NaAs (No. 19) (under 2 GPa) was studied in DFT (PBEsol), where its mean electron effective mass equals 0.27 m_e.
Within optB86b-vdW, rutile HfO2 (No. 136) (remark: doubtful: it includes the strain energy of another functional's geometry) is found to have a formation energy of -3.77 eV/atom. As measured, HfO2 (monoclinic, P21/c) has a formation enthalpy of -1144.7 kJ/mol (298 K).
ReSSe (No. 187) was studied in PBE+D3(BJ), where its volume equals 17.9 Å³/atom.
Within DFT (PBE), Ag2S (No. 63) is found to have a shear modulus (Hill average) of 8.32 GPa, a Young's modulus (Hill average) of 22.45 GPa, a Poisson's ratio (Hill average) of 0.350, a longitudinal speed of sound in a polycrystal of 2.433 km/s and a transverse speed of sound in a polycrystal of 1.169 km/s.